compound; system; method; remark; nearest surface Mo distance from adsorbate H [Å]; internal H-H bond length of the adsorbate [Å]
H2 adsorbed on Mo(321) precovered with 5.4 SiCl per nm²; 1.11 nm² cell; rev-vdW-DF2; "an adsorbed state may be short-lived; it may split as it lands; the layer is metastable"; 1.95; 0.83